clean rutile SnO2(110), ordered monolayer of the sulfonic acid C18H38O3S (R-SO3H → RSO3* + H*, R = octadecyl, H* on a surface anion) / r²SCAN+rVV10 on rev-vdW-DF2 geometries (remark: not checked against measurements; sensitive to the slab's thickness; a small difference, which magnifies errors) / incremental reaction energy per added molecule (2.33 → 3.11 nm⁻², negative if exothermic): -3.6 eV
clean Ta(110), ordered monolayer of the carboxylic acid C19H38O2 (R-COOH → RCOO* + ½ H2, R = octadecyl) / r²SCAN+rVV10 on rev-vdW-DF2 geometries (remark: not checked against measurements; a small difference, which magnifies errors; at one density or more, a carboxylate has bent over, and binds through its carbon too) / incremental reaction energy per added molecule (3.72 → 4.35 nm⁻², negative if exothermic): -3.4 eV / incremental reaction energy per added molecule (4.35 → 5.21 nm⁻², negative if exothermic): -4.3 eV
bare Cu(100), ordered monolayer of the phosphonic acid C11H23O3P (R-PO(OH)2 → RPO3H* + ½ H2, R = undec-10-enyl) / optB88-vdW on rev-vdW-DF2 geometries (remark: not checked against measurements; a small difference, which magnifies errors; at one density or more, a proton has passed between the heads, so the equation gives their average form) / incremental reaction energy per added molecule (4.51 → 5.26 nm⁻², negative if exothermic): -2.6 eV
adsorbate-free RuAl(110), ordered monolayer of the amine C4H11N (R-NH2 → RNH2*, R = butyl) / rev-vdW-DF2 (remark: not checked against measurements; r2SCAN+rVV10's magnetism here may be an artefact; a small difference, which magnifies errors) / incremental reaction energy per added molecule (3.19 → 3.99 nm⁻², negative if exothermic): -0.9 eV / incremental reaction energy per added molecule (3.99 → 5.32 nm⁻², negative if exothermic): -0.8 eV
clean Co(0001), ordered monolayer of the phosphonic acid C11H26NO3P (R-PO(OH)2 → RPO3H* + ½ H2, R = 11-aminoundecyl) / r²SCAN+rVV10 on rev-vdW-DF2 geometries (remark: not checked against measurements; a small difference, which magnifies errors) / incremental reaction energy per added molecule (3.17 → 3.81 nm⁻², negative if exothermic): -3.2 eV / incremental reaction energy per added molecule (3.81 → 4.76 nm⁻², negative if exothermic): -2.5 eV
unmodified ZrO2(001) in the monoclinic phase, ordered monolayer of the carboxylic acid C5H10O2 (R-COOH → RCOO* + H*, R = butyl, H* on a surface anion) / rev-vdW-DF2 (remark: not checked against measurements; the surface may rebuild to a lower form; a small difference, which magnifies errors; at one density or more, includes a rearrangement of the surface) / incremental reaction energy per added molecule (2.48 → 3.73 nm⁻², negative if exothermic): -2.0 eV
clean Ag(111), ordered monolayer of the thiol C12H23F3S (R-SH → RS* + ½ H2, R = 12,12,12-trifluorododecyl) / optB88-vdW on rev-vdW-DF2 geometries (remark: not checked against measurements; without the metal adatoms that real thiolates bind; a small difference, which magnifies errors) / incremental reaction energy per added molecule (3.47 → 3.97 nm⁻², negative if exothermic): -1.9 eV / incremental reaction energy per added molecule (3.97 → 4.63 nm⁻², negative if exothermic): -2.3 eV
clean Ni(111), ordered monolayer of the phosphonic acid C12H27O3P (R-PO(OH)2 → RPO3H* + ½ H2, R = dodecyl) / optB88-vdW on rev-vdW-DF2 geometries (remark: not checked against measurements; a small difference, which magnifies errors) / incremental reaction energy per added molecule (3.21 → 3.85 nm⁻², negative if exothermic): -2.6 eV / incremental reaction energy per added molecule (3.85 → 4.81 nm⁻², negative if exothermic): -3.3 eV
bare tetragonal SrTiO3(001), SrO-ended, ordered monolayer of the phosphonic acid C18H39O3P (R-PO(OH)2 → RPO3H* + H*, R = octadecyl, H* on a surface anion) / BEEF-vdW on rev-vdW-DF2 geometries (remark: not checked against measurements; a small difference, which magnifies errors; at one density or more, protons moved, so the layer isn't quite the equation's product; at one density or more, includes a rearrangement of the surface) / incremental reaction energy per added molecule (2.20 → 3.30 nm⁻², negative if exothermic): -3.8 eV / incremental reaction energy per added molecule (3.30 → 4.95 nm⁻², negative if exothermic): -2.0 eV
bare β-Ga2O3(010), ordered monolayer of the thiol C18H38S (R-SH → RS* + H*, R = octadecyl, H* on a surface anion) / rev-vdW-DF2 (remark: not checked against measurements; the uncoated surface has a lower, rebuilt form; a small difference, which magnifies errors) / incremental reaction energy per added molecule (2.91 → 4.37 nm⁻², negative if exothermic): -2.6 eV
bare Rh(111), ordered monolayer of the phosphonic acid C11H26NO3P (R-PO(OH)2 → RPO3H* + ½ H2, R = 11-aminoundecyl) / rev-vdW-DF2 (remark: not checked against measurements; a small difference, which magnifies errors) / incremental reaction energy per added molecule (3.22 → 4.02 nm⁻², negative if exothermic): -2.6 eV / incremental reaction energy per added molecule (4.02 → 4.60 nm⁻², negative if exothermic): -2.2 eV
clean Al(111), ordered monolayer of the thiol C11H22S (R-SH → RS* + ½ H2, R = undec-10-enyl) / BEEF-vdW on rev-vdW-DF2 geometries (remark: not checked against measurements; a thicker slab binds a little more weakly; a small difference, which magnifies errors) / incremental reaction energy per added molecule (3.63 → 4.15 nm⁻², negative if exothermic): -1.3 eV / incremental reaction energy per added molecule (4.15 → 4.84 nm⁻², negative if exothermic): -0.6 eV